Calculated properties

With r²SCAN, we obtain for the (101) surface of Th5PSe4 (C2/m) a γ_surf of 0.74 J m-2.